DFT results

DFT (PBEsol) gives the neutral silver vacancy (next to 5 Ag and 7 Cu) in Ag$_3$Cu$_4$ (P1, #1) (35-atom cell, Cu-rich) a formation energy of 1.35 eV.
HSE06 hybrid DFT gives silicon-site arsenic in YRh$_4$Si$_2$ (P4$_2$/mnm, #136) (1 in 8) a substitution energy of 0.36 eV.